Simulation summary

* Ti3ON3 in I-43m, #217: DFT-r2SCAN Re(ε) at 633 nm 7.4, imaginary relative permittivity (2nk) at 633 nm 1.8
* CaZr4Pd5 in P4/mmm: DFT-r2SCAN Re(ε) at 633 nm -6.0, imaginary relative permittivity (2nk) at 633 nm 9.5
* Sr2PtZn3Ga4 in P-4m2, #115: DFT-r2SCAN Re(ε) at 633 nm -12, imaginary relative permittivity (2nk) at 633 nm 14
* Pt4Cu15Au in P4/mmm, #123: DFT-r2SCAN Re(ε) at 633 nm -12, imaginary relative permittivity (2nk) at 633 nm 18
* Ti2NiIr9 in P4/mmm: DFT-r2SCAN Re(ε) at 633 nm -1.7, imaginary relative permittivity (2nk) at 633 nm 34
* Dy2NiAs2 in P63/mmc, #194: DFT-r2SCAN Re(ε) at 633 nm 8.0, imaginary relative permittivity (2nk) at 633 nm 9.8
* RhIr in C2/m, #12: DFT-r2SCAN Re(ε) at 633 nm -16, imaginary relative permittivity (2nk) at 633 nm 40
* HfCu2Ga3 in Cmmm, #65: DFT-r2SCAN Re(ε) at 633 nm 4.3, imaginary relative permittivity (2nk) at 633 nm 23
* La4SbP2O in Cmcm: r²SCAN+rVV10 Re(ε) at 633 nm 10, imaginary relative permittivity (2nk) at 633 nm 6.1
* Mn2Ni3Zn in P4/mmm, #123: DFT-r2SCAN Re(ε) at 633 nm -2.3, imaginary relative permittivity (2nk) at 633 nm 14
* SrPd2Al9 in I41/amd: DFT-r2SCAN Re(ε) at 633 nm -12, imaginary relative permittivity (2nk) at 633 nm 27
* Ra2BiIrO6 in Fm-3m, #225: DFT-r2SCAN Re(ε) at 633 nm 8.1, imaginary relative permittivity (2nk) at 633 nm 0.41
* Ta5Rh4Ir in P4/mmm: DFT-r2SCAN Re(ε) at 633 nm 9.0, imaginary relative permittivity (2nk) at 633 nm 23
* LaPd2Au in P4/mmm, #123: DFT-r2SCAN Re(ε) at 633 nm 0.89, imaginary relative permittivity (2nk) at 633 nm 17
* Mg3IrGa3Ge2 in P-62m, #189: DFT-r2SCAN Re(ε) at 633 nm 9.3, imaginary relative permittivity (2nk) at 633 nm 21
* Mg3RhIn in Cmcm, #63: DFT-r2SCAN Re(ε) at 633 nm -6.8, imaginary relative permittivity (2nk) at 633 nm 17